V_Mn⁰ in MnCo₄Al₅ (P4/mmm, tetragonal) (μ_Mn at the Mn-rich limit) was studied in DFT-r2SCAN, where its energy of formation equals 1.10 eV.